Q: What does GFN1-xTB (tight binding) give for ordered Ge$_{0.75}$Sn$_{0.25}$ (P$\bar{4}$m2)?
A: The elastic constant C44 is 32.68 GPa, the Poisson's ratio (Hill average) is 0.325, the Vickers hardness (empirical estimate) is 4.126 GPa, the longitudinal speed of sound in a polycrystal is 4.435 km/s, the transverse speed of sound in a polycrystal is 2.258 km/s and the elastic Debye temperature is 254.1 K.

Q: What does PET-OMat-S (machine-learned potential) give for YIn7N8 (P4/mmm)?
A: The elastic constant C44 is 115.1 GPa.

Task: estimate the SevenNet-0 (machine-learned potential) result for GeSi$_{6}$C$_{7}$ (R3m).
Answer: elastic constant C44 102.6 GPa

Q: What does DFT-PBE give for Rh?
A: The elastic constant C44 is 179.1 GPa, the Poisson's ratio (Hill average) is 0.255, the longitudinal speed of sound in a polycrystal is 6.107 km/s, the transverse speed of sound in a polycrystal is 3.504 km/s and the elastic Debye temperature is 479.0 K.
As measured, Rh (Fm-3m) has a C44 of 184 GPa (fcc, 300 K), a Poisson's ratio of 0.26 (fcc), a longitudinal speed of sound of 6190 m/s, a transverse speed of sound of 3.64 km/s and a Debye temperature of 478 K (calorimetric, low-temperature limit).

Task: estimate the PET-MAD-S 1.6 (machine-learned potential) result for ordered Sn$_{0.2}$Si$_{0.8}$C (P3m1).
Answer: elastic constant C44 122.8 GPa

Q: What does GFN1-xTB (tight binding) give for ordered Si$_{0.5}$Ge$_{0.5}$ (P$\bar{3}$m1)?
A: The elastic constant C44 is 29.60 GPa.

Q: What does MACE-MPA-0 (machine-learned potential) give for Sn$_{2}$BiTaO$_{6}$ (tin bismuth tantalum oxide) (R$\bar{3}$)?
A: The elastic constant C44 is 47.18 GPa, the Poisson's ratio (Hill average) is 0.375, the longitudinal speed of sound in a polycrystal is 3.596 km/s, the transverse speed of sound in a polycrystal is 1.606 km/s and the elastic Debye temperature is 215.7 K.

Q: What does PET-OMAD-S (machine-learned potential) give for AgIn3As2Se2 (P-4m2)?
A: The elastic constant C44 is 26.35 GPa, the Poisson's ratio (Hill average) is 0.336, the longitudinal speed of sound in a polycrystal is 3.709 km/s, the transverse speed of sound in a polycrystal is 1.842 km/s and the elastic Debye temperature is 203.2 K.